[HSE06] monoclinic hafnium dioxide, pair made of a Ti atom occupying a Hf lattice site and a S atom occupying an O lattice site, charge -1, spin 1/2, on the O site with 3 Hf at a mean 2.08 Å, about C1 symmetry, nucleus: O with 1 Ti at 2.02 Å and 3 Hf at 2.10 to 2.20 Å, 2.02 Å from the atom with the most spin (remark: the sign means little, as η is near 1): quadrupole coupling eQVzz/h of ¹⁷O = 0.68 MHz, field-gradient asymmetry η = 0.94